Simulation summary

Formula; Space group; System; Theory; Remark; avg. Fermi velocity v_F [10⁵ m/s]
Au2ZrSr; P4/mmm; lattice parameters set to SrZrPd2 values; MS0; doubtful; 3.805
InAg; P-1; -; PBEsol; doubtful; 9.616
HfAgGa2; P4/mmm; -; SCAN; doubtful; 7.546
PtNiCu2; I4/mmm; -; PBEsol; doubtful; 2.754
In2PdSc; P4/mmm; -; vdW-DF3-opt1; -; 3.985
IrRuZrSc; F-43m; -; HSE06; doubtful; 4.342
SnAgPd2; P4/mmm; -; WC; doubtful; 6.654
ZrWGe2; P-6m2; lattice parameters set to WTiGe2 values; LDA; -; 4.095
ZnPtSr; P-6m2; -; r²SCAN+SOC; doubtful; 6.308
ZnAgCd2; P4mm; lattice parameters set to Au2AgZn values; PBEsol; doubtful; 12.34
Sn2AsSe; R-3m; lattice parameters set to Sn2AsTe values; PBEsol; doubtful; 6.282
RhPdYMg; F-43m; lattice parameters set to MgYPdAu values; PBEsol; -; 4.656
Ba2PdCu; R3m; -; PBEsol; doubtful; 3.172
CuNiCaLa; Amm2; -; SCAN; doubtful; 3.530
LuSi; Cmcm; -; HISS; doubtful; 6.508
CuAu2Mo; P4/mmm; -; mBEEF; doubtful; 4.550